Calculations on CaTeF₆ in C2/m, no. 12 with r2SCAN yield a formation energy from the elements of -2.91 eV atom⁻¹.
With B1WC, we obtain for In₅Sb₃S₃ in Pmm2, no. 25 a strong-absorption edge at α = 10 × 10⁴ cm⁻¹ of 2.219 eV, an optical reflectivity at a wavelength of 589 nm of 29.33 %, a refractive index at a wavelength of 589 nm of 3.313, an extinction coefficient κ (λ = 589 nm) of 0.387, a refractive index at a wavelength of 193 nm of 1.392 and an extinction coefficient κ (λ = 193 nm) of 2.095.